We ran r2SCAN+rVV10 on LiInTeS (space group Cc) and found that its tellurium 5p band centre (filled states only, valence band top at zero) is -1.53 eV, its S 3p electron count per atom (filled states) is 4.9 and its sulfur 3p band centre (filled states only, valence band top at zero) is -2.41 eV. When PbAlBrCl4 (space group C2/m) is calculated with r2SCAN + SOC, the r2SCAN+SOC band gap is 3.57 eV. We ran r2SCAN+U+rVV10 on KCoInCl6 (space group C2) and found that its electron effective mass for density of states calculations is 15 m_e, its effective conduction band density of states (300 K) is 1.4e+21 cm^-3, its E(next same-spin CB) − E(lowest CB) is 0.54 eV, its hole eff. mass is 12 m_e, its density-of-states mass m_d* for holes is 10 m_e and its effective DOS N_v (T = 300 K) is 7.9e+20 cm^-3. We ran r2SCAN on YNi8In3 (space group R3m) and found that its hyperbolic spectral bandwidth Δ(ħω) is 0.00 eV and its avg. Im ε_inter for λ from 800 to 2500 nm is 55. We ran r2SCAN on Sr2Cu4InGa3 (space group P-4m2) and found that its Cu 3d electron count per atom (filled states) is 9.7, its mean energy of the filled copper 3d states measured from the Fermi level is -3.15 eV, its In 5s electron count per atom (filled states) is 1.3, its mean energy of the filled indium 5s states measured from the Fermi level is -5.54 eV, its In 5p electron count per atom (filled states) is 2.5 and its mean energy of the filled indium 5p states measured from the Fermi level is -2.66 eV. We ran r2SCAN on V2Fe4Al3 (space group P-3m1) and found that its N(E_F) is 0.46 per eV per atom. We ran r2SCAN on LaGaAl2 (space group Ama2) and found that its formation energy from the elements is -0.54 eV atom⁻¹. We ran r2SCAN on V3W3Sn2 (space group R32) and found that its interband ε_2 at 3 eV is 20 and its interband ε_2 at 5 eV is 8.7. When Zr3Ni2PdAl3 (space group P-62m) is calculated with r2SCAN, the modulus of rigidity (G) is 60.8 GPa, the E-modulus is 160 GPa, the Poisson ratio is 0.32, the theoretical density is 6.46 g/cm3, the bulk modulus (K) is 147 GPa and the universal anisotropy is 2.3. We ran r2SCAN on Y4As3P (space group Cmmm) (remark: metallic, and in good metals electrons carry most of the heat) and found that its bulk/shear modulus ratio is 1.42, its compressional wave velocity is 5.56 km/s, its transverse sound velocity is 3.36 km/s, its mean sound velocity v_m is 3.71 km/s, its θ_Debye is 382 K and its glass limit of κ_lat is 0.82 W m-1 K-1. When Ba2GaGeAs (space group P2_1/m) is calculated with HSE06, the computed direct band gap is 0.51 eV, the bandgap calculated with spin–orbit coupling (SOC) is 0.26 eV and the computed E_g^dir (with SOC) is 0.52 eV. When HfNb2Zn6 (space group R-3m) is calculated with r2SCAN, the lightness in the CIE L*a*b* color space is 77, the a* coordinate in CIELAB color space is 0.00, the CIELAB b* is 4 and the chroma in the CIE L*a*b* colour space is 4.